{"formula": "monoclinic Mg2Se2Te3Zn3", "sg": "Cm", "case": "Al at the Zn position (Al_Zn) (site 1 of 3), 1 in 9", "xc": "PBEsol", "energy of substitution [eV]": 1.09}
{"formula": "NiAs-type IrSb", "case": "Ru at the Ir position (Ru_Ir), 1 in 24", "xc": "optB86b-vdW", "remark": "doubtful: it includes the strain energy of another functional's geometry", "energy of substitution [eV]": 0.25}
{"formula": "tetragonal BaPtTi", "sg": "P4/nmm", "case": "Au at the Pt position (Au_Pt), 1 in 8", "xc": "PET-OMat-S (machine-learned potential)", "remark": "doubtful: it relaxed to a cell whose proportions differ from the given one's by over 8%", "energy of substitution [eV]": 1.05}
{"formula": "gahnite (Al2O4Zn)", "case": "Ni at the Al position (Ni_Al), 1 in 16", "xc": "HSE06", "remark": "doubtful: it includes the strain energy of another functional's geometry", "energy of substitution [eV]": 5.68}